Q: What does transition-state theory with Eckart tunneling on r2SCAN-D4//ωB97X-D3(BJ) give for the gas-phase oxidative addition CuCl + CH3CH2I → Cu(C2H5)ClI (remark: the same calculation in ωB97M-V missed its lab check on rates; a lower saddle may exist; needs a change of spin, so may be far slower; may be far slower at low pressure; the pair may be trapped as a complex; a path in another spin may be far faster; backside and radical paths weren't searched)?
A: The log10 of the rate constant in cm³ molecule⁻¹ s⁻¹ (100 °C, triplet path, high-pressure limit) is -27.6, the log10 of the rate constant in cm³ molecule⁻¹ s⁻¹ (200 °C, triplet path, high-pressure limit) is -24.4, the log10 of the rate constant in cm³ molecule⁻¹ s⁻¹ (300 °C, triplet path, high-pressure limit) is -22.3 and the log10 of the rate constant in cm³ molecule⁻¹ s⁻¹ (400 °C, triplet path, high-pressure limit) is -20.8.

Task: estimate the DFT-PBEsol result for the band of the As-H stretch of AsH bonded to three Al (one mode per cell) at the reacting site after the step AsH2C(CH3)3(g) → AsHC(CH3)3* + H* (at two bonded surface atoms (bare Al and bare As)) on clean AlAs(110) (1.4 nm² cell) (remark: the product may have lower forms).
Answer: harmonic wavenumber 2125 cm-1

Task: estimate the ωB97M(2)//PBE0-D3(BJ) result for the gas-phase reaction GaMe2Cl + HF → GaMe2F + HCl.
Answer: reaction enthalpy at 298 K 24.4 kJ/mol

Task: estimate the PBEsol ΔSCF on HSE06 geometries result for a Si atom (bonded to 3 Si at 2.34 to 2.37 Å; 0.0 Å from the defect's centre; 0.4 Å into the Si from the interface) at a Si dangling bond (backed by three Si, a centre of the Pb family) (charge -1; 0.4 Å into the Si from the interface) in a stack of nitrided SiO2/Si(110) (remark: atoms' shifts narrowly missed their lab check; one small model of the interface; the frozen core made Si's shifts 12% too large in test molecules).
Answer: core-level Si 2p binding-energy shift (relative to the same atom without the defect) -1.29 eV, initial-state part of the Si 2p shift (relative to the same atom without the defect) -1.01 eV and final-state (screening) part of the Si 2p shift (relative to the same atom without the defect) -0.28 eV

Task: estimate the transition-state theory on optB88-vdW//r2SCAN+rVV10 result for the reaction NH2* + OctPO3H2 → C8H18O3P* + NH3 (OctPO3H2 = octylphosphonic acid) on amorphous Si3N4 with 4.3 NH2 and 4.3 NH per nm² (2.33 nm² cell, gas at 10 Pa) (remark: r2SCAN+rVV10 missed its lab check on sticking probabilities; its edge-sharing tetrahedra may be unusually reactive; one patch of a glass that a learned potential made; the slab has a lower form; with estimated vibrations).
Answer: Arrhenius activation energy of the reaction from the adsorbed state (250 °C) 0.69 eV, log10 of the rate constant of the reaction from the adsorbed state in s⁻¹ (250 °C) 7.2 and log10 of the reaction probability per collision (250 °C) 0.0

Task: estimate the scalar-relativistic r2SCAN result for a neutral Ar atom interacting with a neutral Ba atom in vacuum (lowest electronic state found, spin-unrestricted).
Answer: net number of unpaired spins (0.8 Å apart) 0.00, net number of unpaired spins (0.9 Å apart) 0.00, net number of unpaired spins (1 Å apart) 2, net number of unpaired spins (1.1 Å apart) 4, net number of unpaired spins (1.2 Å apart) 4 and net number of unpaired spins (1.4 Å apart) 2

Task: estimate the DFT-r2SCAN result for a Ga atom (neighbours O at 1.77, 1.87, 1.89 and 1.93 Å; nearest metal Ga at 2.79 Å; 2.26 Å from the defect) at an O vacancy (charge +1; the missing O was bonded to 2 Ga and 1 Zn; nearest metals Zn at 1.9 Å, Ga at 2.1 Å, Ga at 2.3 Å, Ga at 3.2 Å and Zn at 3.2 Å) in amorphous gallium-zinc oxide (1:1 Ga:Zn) (remark: not checked against measurements; a learned potential made the glass; it may ionize in a larger cell; this method's Ga and In couplings were 30 to 70% too small in two measured radicals; the isotropic part lacks core polarization; this form is never the stable one in HSE06).
Answer: isotropic ⁶⁹Ga hyperfine coupling 93.0 MHz, principal ⁶⁹Ga hyperfine value (smallest in size) 89.0 MHz, principal ⁶⁹Ga hyperfine value (middle in size) 89.0 MHz and principal ⁶⁹Ga hyperfine value (largest in size) 100 MHz

Task: estimate the PBE0-D3(BJ)//ωB97X-D3(BJ) result for the reaction MoCl2Br3(g) → MoClBr3(g) + Cl(g) (remark: not checked against measurements).
Answer: bond dissociation energy at 0 K 1.84 eV

Task: estimate the rev-vdW-DF2//r2SCAN+rVV10 result for NO on am-SiO2 with a surface Si-CH3 concentration of 4.1×10¹⁴ cm⁻² (coverage 0.69 per nm², intact) (remark: not checked against measurements; one small patch, and a learned potential made the glass; at best metastable, as a reacted form is lower in r2SCAN+rVV10).
Answer: adsorption energy (negative if bound) -0.20 eV

Q: What does r2SCAN+rVV10 on rev-vdW-DF2 geometries give for an ordered monolayer of the thiol C11H24S (R-SH → RS* + ½ H2, R = undecyl) on bare Cu(100) (3.94 molecules per nm², 1 per cell) (remark: not checked against measurements)?
A: The work function of the uncoated surface is 4.66 eV.

Task: estimate the B3LYP-D4/C-PCM result for the first transition state in the aqueous cleavage of the Zr-O bond of Zr(OH)3-OZr(OH)3 (a cluster model of ZrO2) by H2SO4 (3 further explicit waters, etchant at 1 mol/L, its parts already together, a path on which the metal first binds the new group; at this point: Zr-O forms).
Answer: Zr-O distance (bond to the leaving group) 2.131 Å, magnitude of the imaginary frequency 75 cm-1, Zr-O distance (forming bond) 2.953 Å and angle between the forming bond and the bond to the leaving group 70 degrees

Q: What does HSE06 + Boltzmann transport with a constant mean free path give for hexagonal HfRuSi (P-62m, #189) (r2SCAN structure) (remark: the same calculation in r2SCAN missed its lab check; so anisotropic that a polycrystal's value can lie far from the mean)?
A: The ordinary weak-field Hall coefficient at 295 K (negative if electron-like) (field along a) is -4.15 ×10⁻¹⁰ m³/C, the ordinary weak-field Hall coefficient at 295 K (negative if electron-like) (field along c) is -10.3 ×10⁻¹⁰ m³/C and the ordinary weak-field Hall coefficient at 295 K (negative if electron-like) (averaged over directions) is -6.20 ×10⁻¹⁰ m³/C.